Computed values

## bixbyite diindium trioxide (#206), nearest-neighbor V_In–H_i pair, charge -1, spin 1/2, on the In site with 6 O at a mean 2.19 Å, about C1 symmetry, nucleus: In with 6 O at 2.09 to 2.21 Å, 2.18 Å from the atom with the most spin
HSE results
remark: this charge is never the stable one
CQ(¹¹⁵In): -176 MHz
electric field gradient asymmetry parameter: 0.27
Voronoi spin population of the atom: -0.008 electrons
s-projected spin magnetization within the atom's PAW sphere: -0.004 electrons
p-orbital spin population in the atom's PAW sphere: -0.007 electrons
d-projected spin magnetization within the atom's PAW sphere: -0.001 electrons